DFT results

Calculations on trimethylaluminium adsorbed on a full inhibitor layer of acetic acid (bound by AcOH + OH* → C2H3O2* + H2O; 3.4 per nm²) on amorphous SiO2 with 4.1 OH per nm² (1.45 nm² cell) with transition-state theory on rev-vdW-DF2//r2SCAN+rVV10 (remark: not checked against measurements; one patch of a glass that a learned potential made; the slab has a lower form; with estimated vibrations) yield a Arrhenius activation energy of molecular desorption (250 °C) of 1.03 eV, a log10 of the rate constant of molecular desorption in s⁻¹ (150 °C) of 6.6, a log10 of the rate constant of molecular desorption in s⁻¹ (250 °C) of 8.9 and a log10 of the rate constant of molecular desorption in s⁻¹ (350 °C) of 10.5.
Calculations on gaseous SnMe2(CF3) (name: dimethyl(trifluoromethyl)tin) with binary-encounter-Bethe (BEB) theory on Hartree-Fock orbitals with an ωB97M-V threshold (remark: not checked against measurements) yield an electron-impact ionization rate coefficient (Maxwellian electrons, kT = 2 eV) of 3.9e-16 m³/s, an electron-impact ionization rate coefficient (Maxwellian electrons, kT = 3 eV) of 2.6e-15 m³/s, an electron-impact ionization rate coefficient (Maxwellian electrons, kT = 5 eV) of 1.6e-14 m³/s and an electron-impact ionization rate coefficient (Maxwellian electrons, kT = 10 eV) of 8.3e-14 m³/s.
Calculations on the reaction [C4H9S]* + SiH2I2 → I* + [C4H9S]SiH2I at a full inhibitor layer of butanethiol (bound by BuSH → C4H9S* + ½ H2; 5.6 per nm²) on TiN(100) (clean surface) (cell footprint 1.78 nm², gas pressure set to 10 Pa) with transition-state theory on optB88-vdW//r2SCAN+rVV10 (remark: not checked against measurements; a higher saddle may lie on the way; an unconfirmed saddle; other bonds change too; the reference layer relaxed to a lower form; with estimated vibrations) yield a Arrhenius activation energy of the reaction from the adsorbed state (400 °C) of 1.79 eV, a log10 of the rate constant of the reaction from the adsorbed state in s⁻¹ (400 °C) of 0.0, a log10 of the reverse rate constant in s⁻¹ (400 °C) of 2.4 and a log10 of the reaction probability per collision (400 °C) of -15.0.
Calculations on (dimethylamino)trimethylsilane adsorbed on H-capped silicon (100)-(2×1) surface, one H on each atom of the dimers (in-plane cell area 1.18 nm²) with r2SCAN+rVV10 (remark: not checked against measurements) yield a molecular adsorption energy (negative if bound) of -0.45 eV.
Calculations on the gas-phase reaction InH2(CF3) → InH + CHF3 with transition-state theory on CCSD(T)//PBE0-D3(BJ) (remark: not checked against measurements) yield a log10 of the high-pressure rate constant in s⁻¹ (200 °C) of -9.9, a log10 of the high-pressure rate constant in s⁻¹ (300 °C) of -5.8 and a log10 of the high-pressure rate constant in s⁻¹ (400 °C) of -2.9.
Calculations on polar orthorhombic (Pca21) Hf0.5Zr0.5O2 with Al on 6.25% of the cation sites and compensating vacancies on 1.56% of the O sites (clamped to the polar phase's (111) plane at +2% biaxial strain, in its own lowest orientation, one quasi-random Hf15Zr15Al2O63 cell) with HSE06 on r2SCAN+rVV10 geometries (remark: not checked against measurements) yield a highest filled level relative to the polar Pca21 film's (aligned at the anions) of 0.00 eV and a lowest empty level relative to the polar Pca21 film's (aligned at the anions) of 0.00 eV.
Calculations on Cu at an interstitial site (Cu_i) in V2N (P-31m) with RPBE on r2SCAN geometries (remark: not checked against measurements) yield a solution energy (against bulk Cu) of 4.71 eV.
With vdW-DF2, we obtain for SiF4 on clean CoSi2(111) with a Si-Co-Si trilayer termination (non-dissociative adsorption, θ = 0.91 nm⁻²) (remark: not checked against measurements; at best metastable, as a reacted form is lower in r2SCAN+rVV10) an adsorption energy (negative if bound) of -0.22 eV.
With HSE06 on r2SCAN geometries, we obtain for an In atom (bonded to 5 O at 2.07 to 2.25 Å) in amorphous InGaZnO4 of low density (4.75 g/cm³) (defect-free, quenched sample 7) (remark: such values missed their lab check, which had only other elements; a learned potential made the glass) a quadrupole coupling C_Q of ¹¹⁵In of -285 MHz.
With RPBE + defect scattering theory, we obtain for an Al substitutional on Zr (Al_Zr) in ZrSi2 (Cmcm) (remark: not checked against measurements) a residual resistivity in the dilute limit (averaged over directions) of 45.4 μΩ cm per at.%.
With HSE06 on r2SCAN geometries, we obtain for an H atom (neighbours Ga at 1.66 Å (which has 4 O), Zn at 1.81 Å (4 O); nearest O at 2.34 and 2.38 Å) at interstitial H (charge -1; as H on metal; nearest metals Ga at 1.7 Å, Zn at 1.8 Å, Zn at 2.7 Å, Ga at 3.0 Å and Ga at 3.1 Å) in a-InGaZnO (In:Ga:Zn = 2:2:1) (remark: such values missed their lab check, which had only other elements; a learned potential made the glass; usually not the lowest form at this charge) a quadrupole coupling C_Q of ²H of 0.048 MHz and a field-gradient asymmetry η of 0.61.
Calculations on the second transition state in the aqueous cleavage of the B-O bond of B(OH)F-OSi(OH)3 (a cluster model of borosilicate glass) by water (helped by H3PO4) (3 further explicit waters, etchant at 1 mol/L, associative path; at this point: H transfer) with ωB97M-V/SMD//B3LYP-D4 yield a B-O Wiberg bond order (bond to the leaving group) of 0.76, an intrinsic atomic orbital charge on the central B of 0.96 e and an intrinsic atomic orbital charge on the leaving O of -0.89 e.
Calculations on TiO2 (brookite, 1 Sn in place of Ti per 16 f.u. cell) (P1 crystal, free of mechanical stress) with r2SCAN+rVV10 (remark: not checked against measurements; the brookite cell's phonons weren't tested) yield a shortest lattice constant of 5.150 Å, a middle lattice constant of 5.458 Å, a longest lattice constant of 9.198 Å, a volume per formula unit of 32.31 Å³ and a largest displacement from an ideal site of 0.11 Å.
With r2SCAN+rVV10, we obtain for the reaction B-O + NH3 → B-NH2 + H-O of one molecule with one B-O bond in borosilicate glass with an atomic ratio B:Si = 4:15 (modeled as Si30B8O72) (one typical 1.36 Å bond, attacked B coordination: 3 O, leaving O coordination: 1 B + 1 Si, angle at leaving O: 145°, molecule adjacent, before reaction) (remark: the glass is a bond-switching model; other bonds change too) a distance from the attacked B to the leaving O of 1.37 Å, a distance from the attacked B to the molecule's N of 3.98 Å, a distance from the molecule's N to the transferred H of 1.02 Å and a distance from the leaving O to the transferred H of 3.78 Å.
With rev-vdW-DF2, we obtain for CH3CH2O* on Ir(111) a shortest bond from adsorbate O to surface Ir of 2.17 Å, a C-H bond length within the adsorbate of 1.10 Å, a C-C bond length within the adsorbate of 1.51 Å and a C-O bond length within the adsorbate of 1.46 Å.
Calculations on Cu on C's site in C (Fd-3m) (charge 0, spin 3/2, about Td symmetry, nucleus: C with 4 C at 1.50 to 1.55 Å, 2.56 Å from the atom with the most spin, mean of 12 alike) with DFT-HSE06 yield an isotropic ¹³C hyperfine coupling a of -3.66 MHz, an axial ¹³C hyperfine coupling b (A∥ = a + 2b) of 0.87 MHz, a net spin on the atom (in its Voronoi cell) of 0.009 electrons, a net s spin on the atom (in its PAW sphere) of -0.002 electrons and a net p spin on the atom (in its PAW sphere) of -0.002 electrons.